With r²SCAN, we obtain for an O atom (bonded to 2 In and 2 Zn; 3.14 Å from the defect) at an O vacancy holding two H (charge +2; as one H on metal and a hydroxyl; the missing O was bonded to 3 Zn; nearest metals Zn at 1.8 Å, Zn at 2.2 Å, Zn at 2.5 Å, Zn at 3.2 Å and In at 3.7 Å) in amorphous InGaZnO4 generated with a cooling rate of 270 K/ps (remark: such values missed their lab check; a learned potential made the glass) a quadrupole coupling C_Q of ¹⁷O of -2.12 MHz and a field-gradient asymmetry η of 0.51.